Formula  Symmetry  System  Method  Remark  Result
Sr4SbTe2Cl (100)  I4/mmm, no. 139  13.0 Å thick layer  r2SCAN  -  γ_surf 0.34 J/m²
Rb2MnHgCl6  R-3, no. 148  neutral Rb vacancy defect, 30 atoms/cell  HSE06  not the ground state  calculated widest DOS gap near the Fermi level EF 1.360 eV; calculated gap between the highest occupied and lowest unoccupied levels 0.000 eV; total spin magnetic moment of the cell 14 μ_B; highest spin moment of any atom 4.476 μ_B
Sc2Ni2O7  Fd-3m, no. 227  Pt-for-Ni substitution, 1 of 8 replaced  N12  doubtful: it includes the strain energy of another functional's geometry  energy of substitution 0.30 eV
LiBa2AgP2  P-6m2, no. 187  -  SevenNet-0+D3(BJ) (machine-learned potential)  -  bulk modulus B 54 GPa
CV2  P-3m1, no. 164  Sb-for-vanadium substitution, 1 of 18 replaced  LDA  doubtful: it includes the strain energy of another functional's geometry  energy of substitution 3.44 eV
Sn6SiO8  F-43m, no. 216  Se-for-Sn substitution, 8.33% Se-doped  BEEF-vdW  doubtful: the cell's symmetry or starting geometry may have kept it from a lower structure  calculated widest DOS gap near the Fermi level EF 1.217 eV; calculated gap between the highest occupied and lowest unoccupied levels 1.217 eV
CaAs2  Pnma, no. 62  -  PBEsol  -  calculated gap between the highest occupied and lowest unoccupied levels 0.000 eV
HfZrCoSi2 (010)  C2/m, no. 12  3.8 Å thick layer  HSE06  doubtful: it includes the strain energy of another functional's geometry  γ_surf 2.56 J/m²
ZrNi4In  F-43m  Pd substituting for Ni, 1 in 16  HSE06  doubtful: it includes the strain energy of another functional's geometry  energy of substitution -0.37 eV
Sc2ZrAl5  I4/mmm, no. 139  -  SevenNet-0 (machine-learned potential)  -  bulk modulus B 92 GPa
La4Si3  I-43d  -  MS0  doubtful: the average over energy may be far from the value at the Fermi level itself, and can even change the other way  DOS within ~0.4 eV of EF 0.400 states/eV per atom
InGa4Al3N8  Cm, no. 8  neutral Al-on-Ga antisite defect (site 4 of 4), 32 atoms/cell  optB88-vdW  -  calculated widest DOS gap near the Fermi level EF 2.040 eV; calculated gap between the highest occupied and lowest unoccupied levels 2.040 eV
Cu4As (101)  I4/m, no. 87  9.3 Å thick layer  r2SCAN  -  DOS within ~0.2 eV of EF 0.250 states/eV per atom
Ti2B  C2/m, no. 12  -  PBEsol  -  E_f -0.57 eV atom⁻¹
Ru2Co3NiAl6  Pmmm, no. 47  Ge-for-Al substitution (next to 6 Al, 4 Co, 2 Ni and 2 Ru), 1 of 12 replaced  PET-OMat-S (machine-learned potential)  -  energy of substitution 0.81 eV
Ba5La3S8  R-3m, no. 166  Sr-for-Ba substitution (site 2 of 3), 1 of 10 replaced  PBEsol  -  DOS within ~0.4 eV of EF 0.333 states/eV per atom
YAuIn  P-62m  (10-10) surface, 6.6 Å film  MVS  doubtful  DOS within ~0.2 eV of EF 1.075 states/eV per atom
Ba2CPNBr2  Cm, no. 8  -  r2SCAN  -  average distance between each N atom and its closest neighbour 1.208 Å
Zr2Si  I4/mcm, no. 140  Al-for-Zr substitution, 1 of 16 replaced  optB88-vdW  doubtful: it includes the strain energy of another functional's geometry  energy of substitution 1.26 eV
TlHCl2  P2_1/m, no. 11  two-dimensional structure, 1L  PBEsol  -  ionization energy 6.85 eV
Ag5Sn  R32, no. 155  -  AM05  -  DOS within ~0.4 eV of EF 0.271 states/eV per atom
As2O3  -  neutral O vacancy defect (site 1 of 3) in a sheet, 20 atoms/cell  r²SCAN+rVV10  -  ionization energy 5.52 eV
YNbN2O  Pmc2_1, no. 26  -  PBEsol  -  directionally averaged hole effective mass (harmonic mean) 0.897 m₀; isotropic shear modulus μ (Hill approximation) 67.35 GPa; E_VRH 179.4 GPa; Voigt-Reuss-Hill Poisson ratio ν_VRH 0.332; polycrystalline longitudinal elastic wave velocity vl 6.753 km/s; shear sound speed (polycrystalline) 3.390 km/s
MgHf12In3  P4/mmm  Zr substituting for Hf (site 4 of 5), 8.33% Zr  vdW-DF3-opt1  -  DOS within ~0.4 eV of EF 0.879 states/eV per atom